## Mg2O6SbY [R3]
DD-r2SCANH results
computed lowest direct bandgap: 6.865 eV